Calculated properties

Task: estimate the DFT (r2SCAN) result for an added oxygen atom in amorphous W₂C (in one cell, at the highest saddle of the easiest endless path, with nearby atoms W 1.97, W 2.02, C 2.15, W 2.19, W 2.37 Å away) (remark: a learned potential made the glass).
Answer: imaginary vibrational frequency of O in the fixed host (lowest of three modes) 95 cm⁻¹, intermediate of the three vibrational eigenfrequencies of the O atom in a static host 533 cm-1 and highest of the three O vibrational frequencies with host atoms fixed 552 cm-1

Task: estimate the DFT (r2SCAN) result for an added oxygen atom in amorphous Ir₄₅Ta₅₅ (in one cell, at the highest saddle of the easiest endless path, with nearby atoms Ta 1.98, Ir 2.00, Ta 2.07, Ta 2.41 Å away) (remark: a learned potential made the glass).
Answer: imaginary vibrational frequency of O in the fixed host (lowest of three modes) 44 cm⁻¹, intermediate of the three vibrational eigenfrequencies of the O atom in a static host 336 cm-1 and highest of the three O vibrational frequencies with host atoms fixed 673 cm-1